DFT results

PdS$_{2}$Cl$_{6}$ in P$\bar{1}$, No. 2 / r²SCAN / r2SCAN gap without the coupling: 1.68 eV
SiP2O7 in P-1 / r²SCAN / r2SCAN gap without the coupling: 6.83 eV
Y$_{2}$O$_{2}$(CN$_{2}$) (yttrium dioxymonocyanamide) in P6$_{3}$/mmc, No. 194 / r²SCAN / r2SCAN gap without the coupling: 4.35 eV
C$_{24}$H$_{18}$Cl$_{4}$N$_{2}$O$_{8}$ in P$\bar{1}$, No. 2 / r²SCAN / r2SCAN gap without the coupling: 0.82 eV
MgGeS$_{3}$ in C2/m, No. 12 / r²SCAN / r2SCAN gap without the coupling: 2.01 eV
HfSnS$_{3}$ in P2$_{1}$/m, No. 11 / r²SCAN / r2SCAN gap without the coupling: 0.58 eV
CaLaAgTe$_{2}$Se in Cmcm, No. 63 / r²SCAN / r2SCAN gap without the coupling: 1.22 eV
Li$_{3}$Rh$_{2}$IrO$_{6}$ in C2/m, No. 12 / r²SCAN / r2SCAN gap without the coupling: 1.60 eV